Calculated properties

Crystal; Symmetry; Case; Method; Remark; Result; experimental value
stannite-type Cu₂HgSiTe₄; -; -; GW (G0W0@HSE06); -; "theoretical minimum direct band gap 1.05 eV; theoretical SOC-corrected band gap 0.89 eV; theoretical direct band gap with SOC 0.89 eV"; -
tetragonal CdAs₂; I4₁22, tetragonal; -; GW (G0W0@r2SCAN); -; "theoretical minimum direct band gap 1.53 eV; theoretical SOC-corrected band gap 0.93 eV; theoretical direct band gap with SOC 1.52 eV"; band gap 1.0 eV (tetragonal)
monoclinic NaBr₂Cl₆; C2/c, monoclinic; -; HSE06; -; theoretical minimum direct band gap 0.67 eV; -
monoclinic LuYO₂(O₂); Cm, monoclinic; -; GW (G0W0@r2SCAN); -; "theoretical minimum direct band gap 6.70 eV; theoretical SOC-corrected band gap 6.54 eV; theoretical direct band gap with SOC 6.64 eV"; -
tetragonal CuGaSnSe₄; I4̄, tetragonal; -; GW (G0W0@r2SCAN); -; "theoretical minimum direct band gap 1.48 eV; theoretical SOC-corrected band gap 1.42 eV; theoretical direct band gap with SOC 1.42 eV"; CuGaSnSe4 (tetragonal): band gap 1.42 eV
monoclinic Na₂Ti₃O₇; P2₁/m, monoclinic; based on the r2SCAN crystal structure; G0W0@r2SCAN; -; theoretical minimum direct band gap 5.11 eV; optical gap 3.7 eV (pristine, undoped, UV-vis diffuse reflectance)
K2AgCuF6; Fm-3m; -; r2SCAN+U; -; theoretical minimum direct band gap 0.59 eV; -
RbY6C2Br12; P-1; -; HSE06; -; theoretical minimum direct band gap 1.03 eV; -
monoclinic LaCuTeS; P2₁/c, monoclinic; -; GW (G0W0@r2SCAN); -; "theoretical minimum direct band gap 1.22 eV; theoretical SOC-corrected band gap 1.07 eV; theoretical direct band gap with SOC 1.07 eV"; -
cubic Sr₂YbReO₆; Fm3̄m, cubic; -; HSE06; -; theoretical minimum direct band gap 1.05 eV; -
monoclinic Cs₂KNp₂O₇; P2₁, monoclinic; -; r2SCAN; -; theoretical minimum direct band gap 1.16 eV; -
monoclinic SnNb₂O₆; C2/c, monoclinic; based on the r2SCAN crystal structure; an optimally tuned hybrid with spin-orbit coupling; -; theoretical minimum direct band gap 3.27 eV; -
monoclinic Cu₂CdSnSe₂S₂; C2, monoclinic; -; GW (G0W0@HSE06); -; "theoretical minimum direct band gap 1.09 eV; theoretical SOC-corrected band gap 1.09 eV; theoretical direct band gap with SOC 1.09 eV"; -
ThO2; Fm-3m; on the r2SCAN structure; HLE17; -; theoretical minimum direct band gap 4.75 eV; band gap 5.75 eV
tetragonal CuMg₂AlSe₄; I4̄2m, tetragonal; -; GW (G0W0@r2SCAN); -; "theoretical minimum direct band gap 3.08 eV; theoretical SOC-corrected band gap 3.06 eV; theoretical direct band gap with SOC 3.06 eV"; -
orthorhombic CeCoH₅; Cmcm, orthorhombic; -; HSE06; -; theoretical minimum direct band gap 1.38 eV; -
tetragonal BaSm₂FeS₅; I4/mcm, tetragonal; -; r2SCAN; 4f levels left out; theoretical minimum direct band gap 0.56 eV; -
orthorhombic Cs₃Cu₂I₅; Pnma, orthorhombic; cell and ions relaxed in r2SCAN+rVV10; G0W0@HSE06; -; theoretical minimum direct band gap 4.95 eV; band gap 3.8 eV (single crystal)
hexagonal YZn₃N₃; P6₃/mmc, hexagonal; -; GW (G0W0@r2SCAN); -; "theoretical minimum direct band gap 2.02 eV; theoretical SOC-corrected band gap 2.00 eV; theoretical direct band gap with SOC 2.00 eV"; -
pyrite-type RuS₂; Pa3̄, cubic; based on the r2SCAN crystal structure; G0W0@PBE; -; theoretical minimum direct band gap 1.34 eV; smallest direct gap 1.85 eV
orthorhombic CsCeSeF₂; Cmcm, orthorhombic; -; HSE06; -; theoretical minimum direct band gap 2.04 eV; -
Cu3AsSe2S2; C2; -; GW (G0W0@HSE06); -; theoretical minimum direct band gap 0.45 eV; -
triclinic TlSrFe₂Br₈; P1, triclinic; -; HSE06; -; "theoretical minimum direct band gap 1.54 eV; theoretical SOC-corrected band gap 1.52 eV"; -
monoclinic CuAlTeSe; Cc, monoclinic; -; GW (G0W0@r2SCAN); -; "theoretical minimum direct band gap 2.33 eV; theoretical SOC-corrected band gap 2.27 eV; theoretical direct band gap with SOC 2.27 eV"; -